Calculated properties

- FePd2Se2 (space group Ibam): PET-OMat-S (machine-learned potential) E_form -0.26 eV atom⁻¹
- CuNiCo6Al4 (space group I4/mmm, no. 139): PET-OMat-S (machine-learned potential) E_form -0.30 eV atom⁻¹
- Zr3VTe8 (space group R-3m, no. 166): r²SCAN+D3(BJ) E_form -0.87 eV atom⁻¹
- Y2GeCl2 (space group P-3m1, no. 164), atomically thin sheet, number of layers: 1: DFT (LDA) (remark: doubtful: it includes the strain energy of another functional's geometry) E_form -1.79 eV atom⁻¹
- Ga2In4AsSb5 (space group Pmm2): PET-OMAD-S (machine-learned potential) E_form -0.10 eV atom⁻¹
- Ca3SiS (space group Imma): DFT-HSE06 (remark: doubtful: it includes the strain energy of another functional's geometry) E_form -1.04 eV atom⁻¹
- Pd3Se2 (space group Cmcm, no. 63): DFT (LDA) (remark: doubtful: it includes the strain energy of another functional's geometry) E_form -0.24 eV atom⁻¹
- ScPdCu4 (space group F-43m, no. 216): DFT-r2SCAN E_form -0.35 eV atom⁻¹
- RbBS3 (space group P21/c, no. 14): DFT-HSE06 E_form -0.80 eV atom⁻¹
- AgAuAl2O4 (space group P-6m2, no. 187): DFT-HSE06 E_form -2.02 eV atom⁻¹
- Sr2PdNiAs4 (space group Amm2, no. 38): DFT-HSE06 (remark: doubtful: it includes the strain energy of another functional's geometry) E_form -0.82 eV atom⁻¹
- Ni4PdAg3 (space group Fmmm): MACE-MPA-0 (machine-learned potential) E_form 0.23 eV atom⁻¹